DFT results

rev-vdW-DF2 run on Al(CH₂CHCH₂)Cl on the Al/Co-terminated (110) surface of CoAl finished: minimum bond length from adsorbed-species aluminum to surface cobalt = 2.25 Å, shortest bond between an Al atom of the adsorbate and an Al atom of the surface = 2.79 Å, minimum bond length from adsorbed-species carbon to surface cobalt = 2.05 Å, longest intra-adsorbate C-C bond length = 1.49 Å, Al–C bond length in the adsorbate = 2.40 Å, Al–Cl bond length in the adsorbate = 2.12 Å